First-principles data

r²SCAN+rVV10 shifted to the HSE06 gap gives monoclinic C₁₄H₁₀Cl₄ in P2₁ a refractive index along the b axis at 589 nm of 1.82, a n(589 nm) at 11° from c of 1.83 and a refractive index at 589 nm for light polarized at 27° to a of 1.86. r2SCAN predicts that Ca2Zn3Al5 in P-4m2 has a mean net atomic charge of Ca from Bader analysis of 1.37 e, a mean net atomic charge of Zn from Bader analysis of -0.95 e and a mean net atomic charge of Al from Bader analysis of 0.02 e.